- rearranged form of fluorinated monoclinic HfO2(-111), with F, then modified (O replaced by 2 F: 1.5 per nm²), recoil ejection of HfF5 from the surface, kick along the outward normal to the group HfF5 as a whole with ligands that it shared with its neighbours, which has 2 Hf-O, 1 Hf-F and 5 F-Hf bonds to the surface and whose Hf lies 3.77 Å below the highest atom, 1.31 nm² cell at 0 K, one trajectory after a recoil of 13.84 eV, the departing fragment being the kicked atoms with any ligands that hung on them, less any that have broken away: r2SCAN molecular dynamics (remark: may be off, as the trajectory didn't conserve energy well) height gained by the departing fragment at t = 16.65 fs 0.51 Å, height gained by the departing fragment at t = 36.7 fs 1.04 Å, height gained by the departing fragment at t = 59.79 fs 1.56 Å, height gained by the departing fragment at t = 86.22 fs 2.03 Å, height gained by the departing fragment at t = 116.65 fs 2.51 Å, height gained by the departing fragment at t = 142.63 fs 3.01 Å
- dimerized Si(100) (2×1) carrying 1.7 I atoms/nm² on former H sites of an adlayer of one H per dimer atom, recoil ejection of SiI from the surface, kick along the outward normal to the group SiI as a whole, which has 3 Si-Si bonds to the surface and whose Si lies 2.28 Å below the highest atom, 1.18 nm² cell at 0 K, one trajectory after a recoil of 31.24 eV, the departing fragment being the kicked atoms with any ligands that hung on them, less any that have broken away: r2SCAN molecular dynamics height gained by the departing fragment at t = 62.64 fs 3.55 Å, height gained by the departing fragment at t = 72.18 fs 4.04 Å